## HgZn$_{3}$Te$_{4}$ (space group Pmn2$_{1}$, #31)
an optimally tuned hybrid (PBE-based) results
tuned short-range Hartree–Fock exchange fraction: 29.8 %
mean-square spread of the Wannier orbital chosen for optimal tuning: 4.15 Å²

## Sr4HfO6 (space group R-3c)
an optimally tuned hybrid (PBE-based) results
tuned short-range Hartree–Fock exchange fraction: 26.5 %
mean-square spread of the Wannier orbital chosen for optimal tuning: 1.33 Å²

## BaYAgTe$_{3}$ (space group Cmcm, #63)
an optimally tuned hybrid (PBE-based) results
tuned short-range Hartree–Fock exchange fraction: 35.4 %
mean-square spread of the Wannier orbital chosen for optimal tuning: 3.20 Å²

## Ag$_{2}$BeSiS$_{4}$ (space group I$\bar{4}$, #82)
an optimally tuned hybrid (PBE-based) results
tuned short-range Hartree–Fock exchange fraction: 29.7 %
mean-square spread of the Wannier orbital chosen for optimal tuning: 2.06 Å²

## AgCdAlTe3 (space group C222)
an optimally tuned hybrid (PBE-based) results
tuned short-range Hartree–Fock exchange fraction: 35.1 %
mean-square spread of the Wannier orbital chosen for optimal tuning: 3.03 Å²

## Ag$_{3}$AsS$_{4}$ (space group Pmn2$_{1}$, #31)
an optimally tuned hybrid (PBE-based) results
tuned short-range Hartree–Fock exchange fraction: 24.4 %
mean-square spread of the Wannier orbital chosen for optimal tuning: 2.09 Å²

## KIn$_{5}$S$_{8}$ (space group Cm, #8)
an optimally tuned hybrid (PBE-based) results
tuned short-range Hartree–Fock exchange fraction: 24.8 %
mean-square spread of the Wannier orbital chosen for optimal tuning: 2.49 Å²

## K$_{2}$Zn$_{3}$O$_{4}$ (space group C2/c, #15)
an optimally tuned hybrid (PBE-based) results
tuned short-range Hartree–Fock exchange fraction: 26.3 %
mean-square spread of the Wannier orbital chosen for optimal tuning: 1.07 Å²

## Cu$_{2}$ZnSiSeS$_{3}$ (space group P1, #1)
an optimally tuned hybrid (PBE-based) results
tuned short-range Hartree–Fock exchange fraction: 24.9 %
mean-square spread of the Wannier orbital chosen for optimal tuning: 4.75 Å²

## Cu2 Mg1 S1 Si1 Te3 (space group Cm, monoclinic)
an optimally tuned hybrid (PBE-based) results
tuned short-range Hartree–Fock exchange fraction: 32.6 %
mean-square spread of the Wannier orbital chosen for optimal tuning: 3.08 Å²

## GaAl$_{3}$N$_{4}$ (space group Cm, #8)
an optimally tuned hybrid (PBE-based) results
tuned short-range Hartree–Fock exchange fraction: 30.1 %
mean-square spread of the Wannier orbital chosen for optimal tuning: 1.33 Å²

## Sr$_{3}$(BO$_{3}$)$_{2}$ (space group R$\bar{3}$c, #167)
an optimally tuned hybrid (PBE-based) results
tuned short-range Hartree–Fock exchange fraction: 32.9 %
mean-square spread of the Wannier orbital chosen for optimal tuning: 1.08 Å²

## RuTeSe (space group P213)
an optimally tuned hybrid (PBE-based) results
tuned short-range Hartree–Fock exchange fraction: 4.9 %
mean-square spread of the Wannier orbital chosen for optimal tuning: 2.16 Å²

## CuHgSI (space group Pna2$_{1}$, #33)
an optimally tuned hybrid (PBE-based) results
tuned short-range Hartree–Fock exchange fraction: 26.9 %
mean-square spread of the Wannier orbital chosen for optimal tuning: 0.69 Å²

## Mg4HgS5 (space group R3m)
an optimally tuned hybrid (PBE-based) results
tuned short-range Hartree–Fock exchange fraction: 25.3 %
mean-square spread of the Wannier orbital chosen for optimal tuning: 4.43 Å²

## InSe3 (space group P1)
an optimally tuned hybrid (PBE-based) results
tuned short-range Hartree–Fock exchange fraction: 31.2 %
mean-square spread of the Wannier orbital chosen for optimal tuning: 2.09 Å²